Computed values

Formula, Symmetry, System, Theory, Remark, Result
antiferrodistortive SrTiO3, -, "Ti-site Tc, charge 0, spin 3/2, about C1 symmetry, nucleus: O with 1 Ti at 1.96 Å, 1 Tc at 1.97 Å and 3 Sr at 2.73 to 2.78 Å, 1.97 Å from the atom with the most spin, mean of 2 alike", r2SCAN on HSE06 geometries, some of the distortion may be the host's own, ¹⁷O quadrupole coupling constant -2.71 MHz; atomic spin population (Voronoi partitioning) 0.107 electrons
hydroxylated hexagonal La2O3(0001) surface with 10.0 OH/nm², -, "band of the bend of OH bonded to two La and Mo (the lower in wavenumber of 2 such; one mode per cell) at the reacting site after the step O-H* + MoO2Cl2 → O-MoO2Cl* + HCl, 1.2 nm² supercell", GGA-PBEsol, "not checked against measurements; one of several forms of this termination; the product may have lower forms; rough, from few k-points", "integrated IR absorption intensity per cell, summed over both in-plane polarisations 410 km/mol"
perovskite-type BaTiO3 containing 1 K on Ba sites and 1 Ta on Ti sites per 8 formula units, -, "solid solution modeled by a single SQS, zero applied stress, Cm space group, a ≤ b ≤ c in pseudocubic notation", DFT-LDA, the same calculation in PBEsol on the r2SCAN+rVV10 structure missed its lab check, ion-clamped dielectric constant in the a direction 6.06; ε^∞_bb 6.06; optical dielectric constant along the c axis 6.05
"interfacial N dangling bond backed by two Al and one Ga, with F added, in Si3N4 on the polar faces of Al0.25Ga0.75N", -, 1.0 Å into the Al0.25Ga0.75N from its (000-1) nitrogen-face interface with Si3N4 (interface 2), HSE, "one site in one model; the site was built around H, so may be tight; a lower structure may be missing; the passivant doesn't stay bonded at the defect; the defect moves or rebonds away from this site; its depth differs with its charge; not checked against measurements", "dissociation energy to interstitial F 6.0 Å inside the Al0.25Ga0.75N, Fermi level at the middle of the Al0.25Ga0.75N band gap 1.61 eV; energy gained by moving F from an interstitial site 6.0 Å into Al0.25Ga0.75N to the bound site, EF at the conduction-band edge of Al0.25Ga0.75N 1.43 eV"
H2 on acac-precovered Mo(321) (2.4 acac/nm²), -, "1.67 nm² cell, acac: acetylacetonate", rev-vdW-DF2, it may split as it lands, net charge of the adsorbed species by Bader analysis -0.18 e; ΔΦ_ads -0.02 eV; wavenumber of the stiffest harmonic adsorbate mode 2501 cm^-1
Fe cluster with 5 atoms on Cu(100), -, "lowest-energy isomer identified, without surface reaction", r2SCAN+rVV10, this method missed its lab check, "average adatom–adatom binding energy per atom of the cluster, isolated-adatom reference (positive = attractive) 0.65 eV; ΔE for detaching one adatom to infinite separation on the surface 0.74 eV; excess energy per atom relative to the bulk metal 1.06 eV; binding energy per atom relative to free atoms (positive = bound) 3.83 eV; energy required to break up into separate 3- and 2-atom clusters on the surface 1.17 eV"
monoclinic P21/c Hf0.5Zr0.5O2, -, "epitaxially strained to the (011) plane of the polar phase at -2% biaxial strain, in its own lowest-energy orientation, single Hf16Zr16O64 SQS", DFT-LDA, not checked against measurements, energy above the polar Pca2_1 film -30.4 meV per formula unit
diamond cubic Si, Fd-3m, "B on Si's site next to Te on Si's site, charge 0, spin 1/2, about Cs symmetry, nucleus: Si with 4 Si at 2.35 to 2.36 Å, 5.78 Å from the atom with the most spin, mean of 4 alike", DD-PBE0 on HSE06 geometries, the cell is far too small for this state; sensitive to the k-mesh; the isotropic part lacks core polarization, ²⁹Si isotropic hyperfine coupling constant -18.6 MHz; anisotropic ²⁹Si hyperfine constant b (A∥ = a + 2b) -0.26 MHz